Computed values

DFT-r2SCAN run on crystalline Nb3WC4 on amorphous ZrO2 with 4.5 O/nm² between them (remark: a learned potential made the glass) finished: metal work function after separation from the dielectric = 5.248 eV
HSE06+SOC run on interface of Ga0.25In0.75P with Al0.3125In0.6875P, strained to GaP0.5Sb0.5 (001) finished: electron barrier from Ga0.25In0.75P into Al0.3125In0.6875P = 0.365 eV, hole barrier from Ga0.25In0.75P into Al0.3125In0.6875P = 0.133 eV, calculated band gap of Ga0.25In0.75P = 1.568 eV, calculated band gap of Al0.3125In0.6875P = 2.066 eV
a dielectric-dependent hybrid+SOC run on interface of LaScO3 with PbZrO3, strained to BaSnO3 (001) finished: hole barrier from LaScO3 into PbZrO3 = -0.754 eV, calculated band gap of LaScO3 = 6.044 eV, calculated band gap of PbZrO3 = 3.521 eV
DFT-r2SCAN run on bismuth substituted for germanium or silicon at the interface of Si0.75Ge0.25 grown on Si(110), 1.19×10¹⁴ cm⁻² (remark: the alloy is an ordered stand-in) finished: ΔE (substituting for Si in bulk Si0.75Ge0.25, relative to the main interface site) = 0.04 eV, ΔE (substituting for Ge in bulk Si0.75Ge0.25, relative to the main interface site) = 0.01 eV
r2SCAN+rVV10 run on Fm-3m Al(111) on P63/mmc BN(0001) finished: minimum distance across the interface d_min = 3.68 Å, interfacial dipole shift = 0.46 eV
r2SCAN+rVV10 run on MoTeS/MoSi2N4 bilayer finished: areal binding energy = 19.55 meV/Å^2, interlayer distance d = 3.303 Å, dipole-induced potential step at the interface = 0.16 eV
r2SCAN+rVV10 with HSE06 band edges run on PtS(101) (P42/mmc)/Gd3GaO6(110) (Cmc21) junction (remark: 4f levels left out) finished: hole barrier from PtS into Gd3GaO6 = 1.92 eV, electron barrier from Gd3GaO6 into PtS = -1.84 eV
r2SCAN+rVV10 with HSE06 band edges run on Ru(0001) on LaScO3(100) (orthorhombic perovskite structure) finished: n-type Schottky barrier = 2.43 eV
r2SCAN+rVV10 with HSE06 band edges run on P63/mmc AuSn(10-11) on F-43m BN(110) (remark: this method failed a lab check: a barrier's change between two metals on one substrate) finished: n-type Schottky barrier = 2.45 eV, p-type Schottky barrier = 3.34 eV
r2SCAN+rVV10 run on Bi(0001) coating on LiYF4(112) (remark: this method failed a lab check: a work of adhesion's change between two substrates) finished: work of separation = 0.22 J/m2, work of adhesion (limited to the metal's work of cohesion) = 0.22 J/m2, Young contact angle θY = 107 °
r2SCAN+rVV10 run on Pm-3m NiAl(110) on I-42d AgGaTe2(110) finished: minimum distance across the interface d_min = 2.31 Å, interfacial dipole shift = 0.52 eV
DFT-r2SCAN run on Te in place of Si at the interface of MoSi2(110) on Si(111), 1.95×10¹⁴ per cm² (remark: the contact is strongly strained; a lone dopant may differ; an idealized interface; this method failed its lab check) finished: ΔE vs. main interface site (Si site, Si interior) = 1.73 eV, energy at the substitutional site in the sixth Si atomic layer relative to the main interface site = 1.69 eV, energy change on moving the impurity from the main interface site to a substitutional site in the third atomic layer of Si = 1.74 eV, substitutional impurity energy in the first atomic plane of silicon, referenced to the principal interfacial site = 0.87 eV, relative energy when substituting for Si in the first MoSi2 atomic layer (main interface site = 0) = 0.00 eV, relative total energy with the impurity replacing an interfacial Si atom, main interface site as zero = 0.05 eV
r2SCAN+rVV10 with HSE06 band edges run on W(110) (Im-3m) contact on La2Hf2O7(110) (Fd-3m) (remark: this method failed a lab check: a barrier's change between two metals on one substrate) finished: n-type Schottky barrier = 2.29 eV, p-type Schottky barrier = 3.61 eV
r2SCAN+rVV10 run on PdTe2(0001) (P-3m1)/YPd3(100) (Pm-3m) junction finished: work of separation = 2.10 J/m2, minimum distance across the interface d_min = 2.53 Å, Φ(PdTe2) − Φ(YPd3) = 0.08 eV
r2SCAN+rVV10 run on P42/mnm MgF2(100) on P42/mnm IrO2(100) (remark: an idealized interface; this method failed its lab check) finished: clamped-ion inverse interface capacitance = 2.1 m²/F, additional equivalent oxide thickness (EOT) with clamped ions = 0.7 Å
r2SCAN+rVV10 with HSE06 band edges run on Ti(0001) (P63/mmc) contact on CaGa2As2(10-14) (R-3m) (remark: this method failed a lab check: a barrier's change between two metals on one substrate) finished: n-type Schottky barrier = 0.54 eV, p-type Schottky barrier = -0.14 eV
DFT-r2SCAN run on SiGe/a-Sc0.8Ti0.2O0.97N0.42 interface (remark: a learned potential made the glass; this method failed its lab check) finished: gate insulator density ρ_ins = 3.683 g/cm3, electronic contribution to the insulator's dielectric constant = 5.252
r2SCAN with HSE06 band edges run on crystalline NbZr electrode on a-ZrO2, with 4.5 interfacial O atoms per nm² (remark: a learned potential made the glass; doubtful) finished: p-type Schottky barrier = 4.314 eV
r2SCAN+rVV10 with HSE06 band edges run on TiGe2(111) (Fddd) contact on BaCu2S2(001) (Pnma) (remark: this method failed a lab check: a barrier's change between two metals on one substrate) finished: n-type Schottky barrier = 1.45 eV, p-type Schottky barrier = 0.58 eV
HSE06+SOC run on interface of AlP with Ga0.75Al0.25P, strained to GaP0.875Sb0.125 (001) finished: electron barrier from AlP into Ga0.75Al0.25P = 0.405 eV, hole barrier from AlP into Ga0.75Al0.25P = -0.475 eV, calculated band gap of AlP = 2.144 eV, calculated band gap of Ga0.75Al0.25P = 2.074 eV
r2SCAN with HSE06 band edges run on Pt3Ga on Si(110) (remark: this method failed its lab check) finished: n-type Schottky barrier = 0.47 eV, p-type Schottky barrier = 0.65 eV
r2SCAN+rVV10 with HSE06 band edges run on Ta3N5(001) (Cmcm)/BaAu2P4(111) (Fddd) junction finished: hole barrier from Ta3N5 into BaAu2P4 = -1.52 eV, electron barrier from BaAu2P4 into Ta3N5 = -0.05 eV
r2SCAN+rVV10 with HSE06 band edges run on Pd3Sn(100) (Pm-3m) contact on Ba4As2O(001) (I4/mmm) (remark: this method failed a lab check: a barrier's change between two metals on one substrate) finished: n-type Schottky barrier = 0.28 eV, p-type Schottky barrier = 0.86 eV
r2SCAN+rVV10 run on Ti(10-10) (P63/mmc)/MgF2(100) (P42/mnm) junction (remark: this method failed a lab check: work of separation) finished: work of separation = 1.45 J/m2
r2SCAN with hybrid band edges run on amorphous Be0.9Ti0.1O0.94N0.1 on GaN (remark: a learned potential made the glass) finished: hole injection barrier = 1.164 eV
DFT-r2SCAN run on C54-TiSi2(010)/Si(001) interface with Ni substituted for Ti, 1.35×10¹⁴ cm⁻² (remark: another sort of site lies lower; an idealized interface; this method failed its lab check) finished: change in the conduction-band Schottky barrier with dopant segregation (doped − undoped) = 0.10 eV
r2SCAN+rVV10 run on LaSb(100) (Fm-3m)/NdTe(100) (Fm-3m) junction finished: work of separation = 1.37 J/m2, minimum distance across the interface d_min = 3.15 Å, Φ(LaSb) − Φ(NdTe) = 0.77 eV
r2SCAN with HSE06 band edges run on Ge(110) contacted by MgIn (remark: this method failed its lab check) finished: n-type Schottky barrier = 0.62 eV, p-type Schottky barrier = 0.03 eV
DFT-r2SCAN run on Pt2Ge on InGaAs2(110) finished: interface energy = 0.39 J/m2
r2SCAN+rVV10 run on Ni(111) coating on S-terminated Ti2SC(0001) finished: work of separation = 2.43 J/m2, work of adhesion (limited to the metal's work of cohesion) = 2.43 J/m2, Young contact angle θY = 91 °, equilibrium interfacial distance d0 = 1.89 Å
r2SCAN with hybrid band edges run on single-layer MoTe2/a-AlO0.6N0.6 interface (remark: a learned potential made the glass; this method failed its lab check) finished: electron injection barrier = 1.166 eV, hole injection barrier = 2.157 eV
r2SCAN with hybrid band edges run on amorphous Y0.7Ti0.3O1.41N0.16 on GaN (remark: a learned potential made the glass; this method failed a lab check: barrier for electrons) finished: electron injection barrier = 1.159 eV